Computed values

Crystal & System & Method & Remark & Impurity segregation energy with respect to the substitutional position in bulk Cu (negative = attractive) [eV] \\
\hline
Zr at the Σ13 (431)[-111] symmetric tilt grain boundary in fcc Cu & substituting for Cu 1.3 Å from the boundary plane, one solute atom per 0.98 nm² & DFT-r2SCAN & this method missed its lab check & -0.63 \\